Calculated properties

Within transition-state theory on ωB97M-V//r2SCAN+rVV10, the etch step (*O)2SiF2 + Cl2(g) → (*O)SiClF2 + *OCl (Cl2 breaking the Si-O back bond; once the site has reacted with 1 HF) on amorphous SiO2 with 4.1 F per nm² (at a site where one Si atom starts bonded to F at 1.56, F at 1.57, O at 1.60, O at 1.60 Å, 1.45 nm² cell) (remark: r2SCAN+rVV10 missed its lab check on barriers; a lower path may exist; one patch of a glass that a learned potential made; one site of one small amorphous model; the surface is metastable, as it has a lower form) is found to have a log10 r (r in s⁻¹ per free site) from the gas phase at 1 Torr, 25 °C of -55.2, a log10 r (r in s⁻¹ per free site) from the gas phase at 1 Torr, 250 °C of -31.0, a log10 r (r in s⁻¹ per free site) from the gas phase at 1 Torr, 600 °C of -17.9, a log10 of the rate constant (s⁻¹) from the adsorbed state at 25 °C of -49.7, a log10 of the rate constant (s⁻¹) from the adsorbed state at 250 °C of -23.7 and a log10 of the rate constant (s⁻¹) from the adsorbed state at 600 °C of -9.8.